First-principles data

PBEsol predicts that MgSi5 in Cmcm has a calculated energy gap of 0.06 eV.